{"formula": "Ta2Cr3Al", "sg": "R-3m, rhombohedral", "xc": "r2SCAN meta-GGA", "remark": "metallic, and in good metals electrons carry most of the heat", "bulk modulus divided by modulus of rigidity": 2.21, "v_l [km/s]": 5.83, "transverse elastic wave velocity v_t [km/s]": 3.10, "average sound velocity [km/s]": 3.46, "θ_Debye [K]": 428, "amorphous limit of the lattice thermal conductivity [W/m-K]": 1.2}
{"formula": "Ag2PbOsCl8", "sg": "P2/m", "xc": "r2SCAN+rVV10", "barycentre of the filled part of the Os 5d band referenced to the Fermi energy [eV]": -3.44, "chlorine 3p occupation number per atom": 5.4, "barycentre of the filled part of the Cl 3p band referenced to the Fermi energy [eV]": -3.60}
{"formula": "Y6InAs2Te3", "sg": "C2/m, monoclinic", "xc": "r2SCAN+rVV10", "tellurium 5p density of states at the Fermi energy per eV per tellurium atom": 0.071}
{"formula": "UVC2", "sg": "Pnma, orthorhombic", "xc": "r2SCAN meta-GGA", "V_zz at the V nucleus [×10²¹ V/m²]": 2.81, "vanadium electric field gradient (EFG) asymmetry parameter": 0.62, "absolute value of the nuclear quadrupole coupling constant of vanadium [MHz]": 3.53, "V NQR frequency ν_NQR (highest line) [MHz]": 0.726}
{"formula": "K3La3US8", "sg": "R-3m", "xc": "r2SCAN+rVV10", "electron effective mass in the ab plane [m₀]": 2.0}
{"formula": "Rb3WCl2F6", "sg": "P-3m1, trigonal", "xc": "r2SCAN+U", "⟨q_Bader⟩(Rb) [e]": 0.89, "⟨q_Bader⟩(W) [e]": 3.19, "⟨q_Bader⟩(Cl) [e]": -0.84, "⟨q_Bader⟩(F) [e]": -0.70}
{"formula": "Zr3FeIr2Ga2Al", "sg": "Cm, monoclinic", "xc": "r2SCAN meta-GGA", "local magnetic moment on Fe [μ_B]": 2.24}
{"formula": "Mo2Pt", "sg": "C2/m, monoclinic", "xc": "r2SCAN meta-GGA", "product of resistivity and electron mean free path along the least favourable axis [×10⁻¹⁶ Ω m²]": 16.4}